Compound; Space group; System; Functional; Surface energy γ [J m-2]
Ca35NbN12Te18; P1; (1-10) surface; r2SCAN+rVV10; 0.8